Simulation summary

Ag₃Mg₉Y (C2/m, No. 12); DFT (r2SCAN); perceptual lightness L*: 85; CIELAB a*: -1; b* (CIELAB color): -1; colour coordinate C* (CIELAB): 1
AuLaPdSn₂ (I4̄m2, No. 119); DFT (r2SCAN); perceptual lightness L*: 75; CIELAB a*: 1; b* (CIELAB color): 6; colour coordinate C* (CIELAB): 6
Al₂C₃Zr₅ (R3̄m, No. 166); DFT (r2SCAN); perceptual lightness L*: 72; CIELAB a*: 1; b* (CIELAB color): -2; colour coordinate C* (CIELAB): 3
VCo (Pm-3m); DFT (r2SCAN); perceptual lightness L*: 80; CIELAB a*: 2; b* (CIELAB color): -1; colour coordinate C* (CIELAB): 2
Cu₂MgZn₃ (P6₃/mmc, No. 194); DFT (r2SCAN); perceptual lightness L*: 87; CIELAB a*: 2; b* (CIELAB color): -5; colour coordinate C* (CIELAB): 5
Ir₂MgTi (P4/mmm, No. 123); DFT (r2SCAN); perceptual lightness L*: 79; CIELAB a*: 1; b* (CIELAB color): 4; colour coordinate C* (CIELAB): 5
BaIn₄Pt₄ (P4₂/nmc, No. 137); DFT (r2SCAN); perceptual lightness L*: 82; CIELAB a*: 0.00; b* (CIELAB color): 8; colour coordinate C* (CIELAB): 8
Bi₄Pt₃Te₂ (P31m, No. 157); r²SCAN+rVV10; perceptual lightness L*: 80; CIELAB a*: 0.00; b* (CIELAB color): -4; colour coordinate C* (CIELAB): 4
Mg2RhGa (P63/mmc); DFT (r2SCAN); perceptual lightness L*: 79; CIELAB a*: -4; b* (CIELAB color): 0.00; colour coordinate C* (CIELAB): 4
CNTi₄Zn₂ (P3̄m1, No. 164); DFT (r2SCAN); perceptual lightness L*: 73; CIELAB a*: 1; b* (CIELAB color): -4; colour coordinate C* (CIELAB): 4
Au₅Cu₂Pt (Pbam, No. 55); DFT (r2SCAN); perceptual lightness L*: 82; CIELAB a*: 2; b* (CIELAB color): 7; colour coordinate C* (CIELAB): 7
TiCu4Al (Cmmm); DFT (r2SCAN); perceptual lightness L*: 77; CIELAB a*: 1; b* (CIELAB color): 1; colour coordinate C* (CIELAB): 1